Calculated properties

Q: What does r2SCAN+rVV10 give for Pca2₁ HfO2 with 6.25% Ti on the cation sites ((001) film at -1% biaxial strain, one quasi-random Hf30Ti2O64 cell, uniform polarization reversal with oxygen crossing the cation planes, through Pbcm) (remark: this method missed its lab check; real films switch at far lower fields)?
A: The intrinsic coercive field from max. dE/dP along the path, forward switching is 17.9 MV/cm and the backward intrinsic coercive field (maximum-slope estimate from the switching path) is 17.9 MV/cm.

Q: What does DFT (LDA) give for Hf0.5Zr0.5O2 (polar orthorhombic, No. 29) doped with La and Ta on 3.12% and 3.12% of the cation sites respectively (stress-free, one quasi-random Hf15Zr15LaTaO64 cell, uniform polarization reversal through the tetragonal structure) (remark: the same calculation in r2SCAN+rVV10 missed its lab check; real films switch at far lower fields)?
A: The intrinsic coercive field from max. dE/dP along the path, forward switching is 13.1 MV/cm and the backward intrinsic coercive field (maximum-slope estimate from the switching path) is 13.3 MV/cm.

Q: What does DFT (r2SCAN) give for polar o-ZrO2 with 18.8% of the cations replaced by Sc and 4.69% of the O sites left vacant as compensation (stress-free, one quasi-random Zr26Sc6O61 cell, uniform polarization reversal through the tetragonal structure) (remark: the same calculation in r2SCAN+rVV10 missed its lab check; a more distorted form of the stress-free polar phase is lower; real films switch at far lower fields)?
A: The intrinsic coercive field from max. dE/dP along the path, forward switching is 4.1 MV/cm and the backward intrinsic coercive field (maximum-slope estimate from the switching path) is 2.9 MV/cm.

Task: estimate the DFT (r2SCAN) result for wurtzite AlN with Y on 16.7% of the cation sites ((0001) film at -1% biaxial strain, one quasi-random Al40Y8N48 cell, uniform polarization reversal through the layered hexagonal structure) (remark: the same calculation in r2SCAN+rVV10 missed its lab check; real films switch at far lower fields).
Answer: intrinsic coercive field from max. dE/dP along the path, forward switching 38.8 MV/cm and backward intrinsic coercive field (maximum-slope estimate from the switching path) 38.0 MV/cm